Calculated properties

ZrO2 (P42/nmc), interstitial W / r2SCAN with HSE06 band edges (remark: a lower state may be missing; such peaks were too low in GaN) / peak photon energy emitted if electron capture by the +3 charge state is radiative 2.14 eV
3C-SiC (F-43m, cubic), substitutional Ag on the C site (Ag_C) / r2SCAN with HSE06 band edges (remark: an unsure finite-size correction; such peaks were too low in GaN) / peak emission energy E_em for hole capture at charge +2 (if radiative) 0.76 eV
beta-Si₃N₄ (P6₃/m, hexagonal), Mg interstitial (Mgᵢ) / r2SCAN with HSE06 band edges (remark: a lower state may be missing; such peaks were too low in GaN) / peak emission energy E_em for hole capture at charge +1 (if radiative) 3.51 eV